amorphous InGaZnO4 of low density (5.53 g/cm³), O atom (bonded to 2 In and 1 Ga; 3.05 Å from the defect) at interstitial H (charge -1; as a hydroxyl; nearest metals Ga at 2.6 Å, Ga at 2.7 Å, Zn at 2.8 Å, In at 2.9 Å and In at 3.0 Å); HSE06 on r2SCAN geometries (remark: such values missed their lab check; a learned potential made the glass; metals trap two of the electrons, and in HSE06 such forms are almost never as stable as charge +1; includes a lasting rearrangement of the glass); ¹⁷O NMR quadrupolar coupling parameter C_Q: 5.02 MHz
amorphous 3:2:1 indium-gallium-zinc oxide, O atom (bonded to 2 Ga and 1 Zn; 3.37 Å from the defect) at an O vacancy holding one H (charge +1; as H on metal; the missing O was bonded to 2 In and 2 Ga; nearest metals In at 2.0 Å, Ga at 2.3 Å, In at 2.3 Å, Ga at 2.4 Å and In at 2.9 Å); HSE06 on r2SCAN geometries (remark: such values missed their lab check; a learned potential made the glass; the sign means little, as η is near 1); ¹⁷O NMR quadrupolar coupling parameter C_Q: 4.25 MHz
amorphous 5:1:6 indium-gallium-zinc oxide, O atom (bonded to 2 In and 1 Zn; to 2 In and 2 Zn without the defect; 2.27 Å from the defect) at an O vacancy (charge 0; the missing O was bonded to 1 In, 1 Ga and 1 Zn; nearest metals Zn at 1.5 Å, Ga at 1.7 Å, In at 2.7 Å, Zn at 3.2 Å and Zn at 3.4 Å); LAK on r2SCAN geometries (remark: such values missed their lab check; a learned potential made the glass; it may ionize in a larger cell); ¹⁷O NMR quadrupolar coupling parameter C_Q: 4.36 MHz
amorphous 4:1:1 indium-gallium-zinc oxide, O atom (bonded to 4 In at 2.11 to 2.32 Å), pristine, quenched model 1; DFT (r2SCAN) (remark: such values missed their lab check; a learned potential made the glass); ¹⁷O NMR quadrupolar coupling parameter C_Q: 2.61 MHz; quadrupolar asymmetry parameter η$_{Q}$: 0.73
amorphous In-Ga-Zn oxide (In:Ga:Zn = 1:3:2), O atom (bonded to 1 In, 1 Ga and 2 Zn at 1.86 to 2.32 Å), defect-free, quenched sample 7; r2SCAN with semicore states (remark: such values missed their lab check; a learned potential made the glass); ¹⁷O NMR quadrupolar coupling parameter C_Q: -2.19 MHz
amorphous In-Ga oxide (In:Ga = 1:1), O atom (bonded to 3 Ga at 1.83 to 2.05 Å) (the higher in coupling of 2 such), defect-free, quenched sample 3; LAK on r2SCAN geometries (remark: such values missed their lab check; a learned potential made the glass); ¹⁷O NMR quadrupolar coupling parameter C_Q: 4.63 MHz
amorphous In-Ga-Zn oxide (In:Ga:Zn = 2:1:1), O atom (bonded to 4 In; 3.73 Å from the defect) at an O vacancy (charge 0; the missing O was bonded to 3 In and 1 Ga; nearest metals In at 1.8 Å, Ga at 1.9 Å, In at 2.6 Å, In at 3.4 Å and In at 3.6 Å); LAK on r2SCAN geometries (remark: such values missed their lab check; a learned potential made the glass); ¹⁷O NMR quadrupolar coupling parameter C_Q: 1.38 MHz
amorphous In-Ga-Zn oxide (In:Ga:Zn = 1:2:1), O atom (bonded to 2 In and 1 Ga; 3.09 Å from the defect) at interstitial H (charge +1; as a hydroxyl; nearest metals Ga at 2.4 Å, In at 2.6 Å, In at 2.7 Å, In at 2.9 Å and In at 3.0 Å); LAK on r2SCAN geometries (remark: such values missed their lab check; a learned potential made the glass); ¹⁷O NMR quadrupolar coupling parameter C_Q: 3.77 MHz
amorphous 1:1:2 indium-gallium-zinc oxide, O atom (bonded to 1 Ga and 3 Zn at 1.87 to 2.13 Å), pristine, quenched model 5; DFT (r2SCAN) (remark: such values missed their lab check; a learned potential made the glass); ¹⁷O NMR quadrupolar coupling parameter C_Q: 3.51 MHz; quadrupolar asymmetry parameter η$_{Q}$: 0.85
amorphous Ga$_{2}$O$_{3}$, O atom (bonded to 3 Ga at 1.87 to 1.97 Å) (the highest in coupling of 3 such), pristine, quenched model 2; LAK on r2SCAN geometries (remark: such values missed their lab check; a learned potential made the glass); ¹⁷O NMR quadrupolar coupling parameter C_Q: 5.74 MHz
amorphous 2:2:1 indium-gallium-zinc oxide, O atom (bonded to 1 In and 2 Ga; 3.14 Å from the defect) at interstitial H (charge +1; as a hydroxyl; nearest metals Zn at 2.4 Å, In at 2.4 Å, Zn at 2.6 Å, Ga at 2.7 Å and Zn at 2.9 Å); HSE06 on r2SCAN geometries (remark: such values missed their lab check; a learned potential made the glass); ¹⁷O NMR quadrupolar coupling parameter C_Q: 6.22 MHz
amorphous In-Ga-Zn oxide (In:Ga:Zn = 4:2:3), O atom (bonded to 1 Ga and 3 Zn; 3.29 Å from the defect) at an O vacancy holding two H (charge +2; as one H on metal and a hydroxyl; the missing O was bonded to 3 In; nearest metals In at 2.1 Å, In at 2.5 Å, Zn at 2.8 Å, In at 2.9 Å and Zn at 3.4 Å); HSE06 on r2SCAN geometries (remark: such values missed their lab check; a learned potential made the glass); ¹⁷O NMR quadrupolar coupling parameter C_Q: -3.92 MHz
amorphous 1:1:4 indium-gallium-zinc oxide, O atom (neighbours Ga at 1.89 Å (which has 4 O), Zn at 1.91 Å (4 O), In at 2.13 Å (5 O); 2.3 Å from the defect) at an O vacancy (charge +2; the missing O was bonded to 1 In, 1 Ga and 1 Zn; nearest metals In at 2.3 Å, Zn at 2.5 Å, Ga at 2.7 Å, In at 3.4 Å and In at 3.5 Å); LAK on r2SCAN geometries (remark: such values missed their lab check; a learned potential made the glass); ¹⁷O NMR quadrupolar coupling parameter C_Q: 4.80 MHz; quadrupolar asymmetry parameter η$_{Q}$: 0.69